Simulation summary

| crystal | case | functional | remark | reverse reaction barrier with respect to separately adsorbed products [eV] | saddle-point energy with respect to the gaseous reactant [eV] | TS energy shift, covered minus clean surface, gas-referenced [eV] |
|---|---|---|---|---|---|---|
| SiCl2(a) → SiCl(a) + Cl(a) on the Mo(110) surface with a preadsorbed silicon density of 14.3 atoms/nm² | 1.12 nm² of surface per periodic cell | rev-vdW-DF2 | this method missed its lab check on clean surfaces' barriers | 0.80 | -1.24 | 1.82 |